When Ti2CuAl3 (P-6m2) is calculated with LDA (remark: doubtful: it includes the strain energy of another functional's geometry), the E$_{form}$ is -0.35 eV per atom. When NbN (niobium mononitride) (#189) is calculated with HSE06 (remark: doubtful: it includes the strain energy of another functional's geometry), the E$_{form}$ is -1.34 eV per atom. In experiments on NbN (phase not stated), the formation enthalpy is -59 kcal/mol (298 K). When Ba1 Mg1 N1 Sr1 Zn1 (#25) (2/2 superlattice) is calculated with PET-MAD-S 1.6 (machine-learned potential), the E$_{form}$ is -0.40 eV per atom. We ran LDA on ordered Sc$_{3}$Si$_{0.5}$Ge$_{0.5}$S$_{2}$ (#47) (1/1 superlattice) (remark: doubtful: it includes the strain energy of another functional's geometry) and found that its E$_{form}$ is -1.70 eV per atom. When Y2SnGe (C2/m) (4 + 4 superlattice) is calculated with HSE06, the E$_{form}$ is -0.92 eV per atom. We ran r²SCAN on Bi2 O1 Yb4 (#139) (remark: doubtful: it includes the strain energy of another functional's geometry) and found that its E$_{form}$ is -1.96 eV per atom. We ran MS2 on CuAgAs2S2 (Pmc21) (1 + 1 superlattice) (remark: doubtful: it includes the strain energy of another functional's geometry) and found that its E$_{form}$ is -0.06 eV per atom. When Ag1 Pd1 Y2 (#225) is calculated with r²SCAN, the E$_{form}$ is -0.62 eV per atom. When Co1 Ni1 Si3 V1 (#160) is calculated with r²SCAN+rVV10, the E$_{form}$ is -0.43 eV per atom. We ran r²SCAN on Be1 Cu2 S2 Se2 Si1 (#38) (3/3 superlattice) and found that its E$_{form}$ is -0.54 eV per atom. When Nb4P2BN (P-3m1) (1 + 1 superlattice) is calculated with PBEsol, the E$_{form}$ is -0.99 eV per atom. When Mo4 Nb1 (#87) is calculated with SevenNet-0 (machine-learned potential), the E$_{form}$ is -0.11 eV per atom. We ran r²SCAN+SOC on A15 Mo$_{3}$Ir and found that its E$_{form}$ is -0.10 eV per atom. We ran r²SCAN on ordered KZr$_{0.5}$Ti$_{0.5}$O$_{3}$ (#10) (2/2 superlattice) and found that its E$_{form}$ is -2.61 eV per atom. When CaHfSb2 (R-3m) is calculated with vdW-DF (remark: doubtful: it includes the strain energy of another functional's geometry), the E$_{form}$ is -0.76 eV per atom. When Ni1 Pd1 Sc2 (#123) (1/1 superlattice) is calculated with RPA@r²SCAN (remark: doubtful: it includes the strain energy of another functional's geometry), the E$_{form}$ is -0.69 eV per atom. When Ir1 Ni1 P2 Ta2 (#31) (2/2 superlattice) is calculated with r²SCAN, the E$_{form}$ is -0.72 eV per atom. We ran r²SCAN on Al4 Os1 Ru1 (#26) (1/1 superlattice) and found that its E$_{form}$ is -0.59 eV per atom. When AgInS$_{2}$ (AIS) (#166) is calculated with WC, the E$_{form}$ is -0.45 eV per atom. We ran optPBE-vdW on Au2 Mn1 Rh1 S4 (#3) (1/1 superlattice) (remark: doubtful: it includes the strain energy of another functional's geometry) and found that its E$_{form}$ is -0.40 eV per atom. When Au2 Cd2 Sc1 Y1 (#123) (3/3 superlattice) is calculated with PBEsol, the E$_{form}$ is -0.55 eV per atom. When Rh1 W1 (#51) is calculated with AM05, the E$_{form}$ is -0.18 eV per atom. When Co2 Ir1 Mo1 (#40) is calculated with r²SCAN, the E$_{form}$ is -0.07 eV per atom. We ran WC on SrCaAu2Bi2 (P3m1) (2 + 2 superlattice) (remark: doubtful: it includes the strain energy of another functional's geometry) and found that its E$_{form}$ is -0.71 eV per atom.